First-principles data

orthorhombic AlInBSb₃ in Imm2, #44 was studied in DFT (PBEsol), where its polycrystalline shear wave velocity equals 2.277 km s⁻¹ and its θ_D^el equals 253.3 K.